DFT results

[r²SCAN] O vacancy with added NH near the a-HfO2/a-In2O3 interface, d_int = 0.6 Å (in a-In2O3, from interface #1) (remark: one site in one model; a metastable level in HSE06; the glass itself may hold the carrier; the passivant doesn't stay bonded at the defect; includes a wider rearrangement of the stack; the same calculation in HSE06 missed its lab check): thermodynamic charge-state transition energy (+4/+3) measured from the valence band top of amorphous In2O3 = 0.79 eV, thermodynamic charge-state transition energy (+3/+2) measured from the valence band top of amorphous In2O3 = 0.32 eV